{"formula": "Mn₂Sr₂OTe₂F₂", "sg": "#139", "case": "uniaxial strain ε = -1.5% along [110]", "xc": "LDA+U", "max. atomic spin moment m_s [μB]": 4.472}
{"formula": "InRb₂CsI₆", "sg": "#146", "case": "constrained to the CsRb₂YI₆ lattice", "xc": "r2SCAN", "remark": "without LO-TO splitting", "highest Γ-point phonon frequency [cm⁻¹]": 124}
{"formula": "Ag₂CuMg₃", "sg": "#123", "xc": "PET-MAD-S 1.6 (machine-learned potential)", "bulk modulus K [GPa]": 70}
{"formula": "Ga2PSb", "sg": "P3m1", "case": "-1% uniaxial strain along [1-100]", "xc": "PET-OMat-S (machine-learned potential)", "V/N [Å3/atom]": 25}